{"compound": "Cs1 Lu1 S2", "space_group": "P63/mmc, #194", "method": "r2SCAN + spin-orbit coupling", "magnitude of the valence-band spin splitting [meV]": 0.00, "valence-band spin-splitting coefficient α [eV Å]": 0.00, "energy separation of the spin-split conduction bands [meV]": 0.00, "conduction-band spin-splitting coefficient α [eV Å]": 0.00}
{"compound": "C11H15N3O2", "space_group": "C2/c", "method": "r2SCAN + spin-orbit coupling", "magnitude of the valence-band spin splitting [meV]": 0.00, "valence-band spin-splitting coefficient α [eV Å]": 0.00, "energy separation of the spin-split conduction bands [meV]": 0.00, "conduction-band spin-splitting coefficient α [eV Å]": 0.00}
{"compound": "C16H14Cl2N2", "space_group": "P-1, #2", "method": "r2SCAN + spin-orbit coupling", "magnitude of the valence-band spin splitting [meV]": 0.00, "valence-band spin-splitting coefficient α [eV Å]": 0.00, "energy separation of the spin-split conduction bands [meV]": 0.00, "conduction-band spin-splitting coefficient α [eV Å]": 0.00}
{"compound": "C15H16ClN3O4", "space_group": "P-1, #2", "method": "r2SCAN + spin-orbit coupling", "magnitude of the valence-band spin splitting [meV]": 0.00, "valence-band spin-splitting coefficient α [eV Å]": 0.00, "energy separation of the spin-split conduction bands [meV]": 0.00, "conduction-band spin-splitting coefficient α [eV Å]": 0.00}
{"compound": "Br4 Nb1 O1 Rb1", "space_group": "C2, #5", "method": "r2SCAN + spin-orbit coupling", "magnitude of the valence-band spin splitting [meV]": 44, "valence-band spin-splitting coefficient α [eV Å]": 0.56, "energy separation of the spin-split conduction bands [meV]": 17}
{"compound": "Ba2 S4 Th1", "space_group": "Pbam, #55", "method": "r2SCAN + spin-orbit coupling", "magnitude of the valence-band spin splitting [meV]": 0.00, "valence-band spin-splitting coefficient α [eV Å]": 0.00, "energy separation of the spin-split conduction bands [meV]": 0.00, "conduction-band spin-splitting coefficient α [eV Å]": 0.00}
{"compound": "Be1 Cl1 H1", "space_group": "Cmc21, #36", "method": "r2SCAN + spin-orbit coupling", "magnitude of the valence-band spin splitting [meV]": 0.00, "energy separation of the spin-split conduction bands [meV]": 0.00}
{"compound": "S2 Se1 Y2", "space_group": "Immm, #71", "method": "r2SCAN + spin-orbit coupling", "magnitude of the valence-band spin splitting [meV]": 0.00, "valence-band spin-splitting coefficient α [eV Å]": 0.00, "energy separation of the spin-split conduction bands [meV]": 0.00, "conduction-band spin-splitting coefficient α [eV Å]": 0.00}
{"compound": "Cs3 Sc1 Se3", "space_group": "C2/m, #12", "method": "r2SCAN + spin-orbit coupling", "magnitude of the valence-band spin splitting [meV]": 0.00, "valence-band spin-splitting coefficient α [eV Å]": 0.00, "energy separation of the spin-split conduction bands [meV]": 0.00, "conduction-band spin-splitting coefficient α [eV Å]": 0.00}
{"compound": "Ag1 Ba1 Sb1 Se3", "space_group": "P21/m, #11", "method": "r2SCAN + spin-orbit coupling", "magnitude of the valence-band spin splitting [meV]": 0.00, "valence-band spin-splitting coefficient α [eV Å]": 0.00, "energy separation of the spin-split conduction bands [meV]": 0.00, "conduction-band spin-splitting coefficient α [eV Å]": 0.00}
{"compound": "H8 K1 N4 Y1", "space_group": "C2/c, #15", "method": "r2SCAN + spin-orbit coupling", "magnitude of the valence-band spin splitting [meV]": 0.00, "valence-band spin-splitting coefficient α [eV Å]": 0.00, "energy separation of the spin-split conduction bands [meV]": 0.00, "conduction-band spin-splitting coefficient α [eV Å]": 0.00}
{"compound": "As3 Cs2", "space_group": "Fmmm, #69", "method": "r2SCAN + spin-orbit coupling", "magnitude of the valence-band spin splitting [meV]": 0.00, "valence-band spin-splitting coefficient α [eV Å]": 0.00, "energy separation of the spin-split conduction bands [meV]": 0.00, "conduction-band spin-splitting coefficient α [eV Å]": 0.00}